At the G0W0@r2SCAN level, ZnBe3ReN5 [P21] shows a smallest vertical quasi-particle gap at the G₀W₀ level with an r²SCAN reference of 2.97 eV and a smallest vertical gap minus band gap by single-shot GW on r2SCAN orbitals of 0.02 eV.